La2SiBr2 in P21/m | a learned potential, which relaxed it where DFT didn't | volume of the structure optimised with an ML potential alone 28.07 Å³/atom | ΔEf (MLIP-only relaxation) -1.582 eV per atom | energy above hull after MLIP-only relaxation 31 meV per atom
Ag3Ge5Sr2 in P-4m2 | r²SCAN | formation energy -0.31 eV per atom
Ruddlesden-Popper Ba2S4Zr | r²SCAN | electronic dielectric constant 6.43
MgPd2H2 in I4/mmm | r²SCAN | net magnetic moment μ 0.00 Bohr magnetons per atom
H6InK2Rh in R-3m | r²SCAN | CBM effective mass 0.73 m_e
Bi2Li3S4Se2Y in C2/m | r2SCAN+D4 | formation energy -1.27 eV per atom
H4NaNiYb in I4mm | r²SCAN | theoretical energy band gap 0.00 eV
ClLiMgS in Pmc21 | r²SCAN (remark: without LO-TO splitting) | highest phonon wavenumber at q = 0 (without LO–TO splitting) 439 1/cm
B2CsO6Pa in Pmn21 | HSE06 | theoretical direct gap Eg^dir 5.39 eV | theoretical E_gap with SO coupling 4.85 eV
Sr2Zn2Br in P63/mmc | r2SCAN+rVV10 | D_calc 4.46 g/cm3 | atomization energy per atom 2.65 eV per atom
CsCl-type OsTi | PET-MAD, in a cluster expansion on structures that the potential relaxed and DFT didn't (remark: or higher) | disordering temperature T_dis (MLIP-CE) 4000 K | T for full site disorder (MLIP-based CE) 4000 K
Nb3SiB5 in P-62m | r2SCAN, for the best-conducting or the mean polarisation | energy ħω_pl of the lowest plasma resonance (highest-conductivity or mean polarisation) 22.67 eV